| Crystal | Symmetry | Case | Functional | Remark | Result |
|---|---|---|---|---|---|
| alpha-Al2O3 | R-3c | C on Al's site next to Ga on Al's site, charge 0, spin 1/2, about C1 symmetry | r2SCAN on HSE06 geometries | this charge is never the stable one | spin population summed over all Al atoms 0.04 electrons; spin population summed over all C atoms 0.68 electrons; spin population summed over all Ga atoms 0.01 electrons; spin population summed over all O atoms 0.27 electrons |
| w-aluminum nitride | - | Ca-O pair (Ca(Al)–O(N)), charge +1, spin 1/2, about C1 symmetry | HSE06 | - | spin population summed over all Al atoms 0.00 electrons; spin population summed over all Ca atoms 0.05 electrons; spin population summed over all N atoms 0.95 electrons; spin population summed over all O atoms 0.00 electrons |